{"formula": "thermal ALD of Ru on Ru(10-15) using Ru(chd)(CO)3 and CH3OH", "case": "doses: 10 Pa for 2 s then 100 Pa for 10 s, with 5 s purges, chd: 1,3-cyclohexadiene", "xc": "a mean-field microkinetic model on r2SCAN+rVV10//rev-vdW-DF2 (worse than guessing on published processes)", "remark": "this model missed its lab check; every site acts as a step edge in the model; the precursor already loosens a ligand as it lands; the model has no sink for the precursor's carbon, so any that stays limits growth; unlimited, CVD-like growth from an endless supply of gas, with solid C favoured", "net Ru deposition per ALD cycle at 300 °C [atoms/nm²]": 26}